We ran DFT (r2SCAN) on AlW [P-6m2, hexagonal] (remark: without LO-TO splitting) and found that its top zone-centre optical mode is 379 cm⁻¹.